Simulation summary

Task: estimate the r²SCAN result for Ba2FeUO6 [Fm-3m].
Answer: highest magnetic moment on any atom 3.91 μ_B, magnetisation μ0M 0.48 T and energy of the lowest non-ferromagnetic order relative to the ferromagnetic state 20 meV per magnetic atom